First-principles data

We ran DFT (PBE) on barium iron germanide (Ba$_3$Fe$_4$Ge$_{16}$) [I4/mmm] and found that its magnetic moment per atom is 0.07 μB per atom.
When lanthanum vanadium tin oxide (La$_3$V$_5$SnO$_{14}$) [C2] is calculated with r2SCAN meta-GGA, the highest spin moment of any atom is 1.820 μ_B.
When gallium aluminum phosphide (GaAlP$_2$) [Cm] is calculated with PBEsol+D3, the volume per atom is 20.3 Å3/atom.
We ran DFT (PBE) on ZnPb$_2$SSe$_2$ [I$\bar{4}$m2] and found that its formation energy from the elements is -0.43 eV per atom.